Within r²SCAN, YTh3O8 (C2/m) is found to have a net spin magnetic moment including spin–orbit interaction of 0.99 μB per formula unit.